Simulation summary

Calculations on Al replacing Ga next to Mn replacing Ga in GaN (charge +1, spin 3/2, about C1 symmetry, nucleus: Ga with 4 N at 1.93 to 2.00 Å, 3.19 Å from the atom with the most spin) with PBEsol on HSE06 geometries yield a C_Q(⁶⁹Ga) of 15.7 MHz and an integrated spin magnetization in the atom's Voronoi volume of 0.013 electrons.